Simulation summary

According to DFT (r2SCAN), trigonal GaO3Si (P-31m) has a bulk modulus of 159 GPa.

According to DFT (r2SCAN), AlGeTe3 (P-31m) has a bulk modulus of 21 GPa.

According to DFT (r2SCAN), tetragonal B2Ru5SiZr2 (P4/mbm) has a bulk modulus of 261 GPa.

At the DFT (r2SCAN) level, monoclinic O3Tl2Zr (P2_1/m) shows a bulk modulus of 21 GPa.

According to DFT (r2SCAN), orthorhombic ScSe5 (Cmcm) has a bulk modulus of 21 GPa.

At the DFT (r2SCAN) level, V5Se4 (C2/m) shows a bulk modulus of 61 GPa.

At the DFT (r2SCAN) level, trigonal PdSn6Sr2 (P-3m1) shows a bulk modulus of 50 GPa.

According to DFT (r2SCAN), tetragonal GeZr2 (I4/mcm) has a bulk modulus of 127 GPa.

At the DFT (r2SCAN) level, 2H-silver aluminate shows a bulk modulus of 175 GPa.

According to DFT (r2SCAN), orthorhombic Al2InN3 (Cmc2_1) has a bulk modulus of 186 GPa.

At the DFT (r2SCAN) level, orthorhombic N4Y3Zr (Cmmm) shows a bulk modulus of 193 GPa.

According to DFT (r2SCAN), rhombohedral O6PbRe2 (R-3m) has a bulk modulus of 120 GPa.